Computed values

B$_{3}$AlNAs$_{2}$P (Amm2) by MGGAC → reciprocal of the direction-averaged inverse hole effective mass 0.281 m0